Gd(TeO₃)Br in Pnma, No. 62 by r2SCAN -> hole effective mass along the a axis 5.6 m_0, hole effective mass along c 6.0 m_0, effective mass of holes in the b direction 9.3 m_0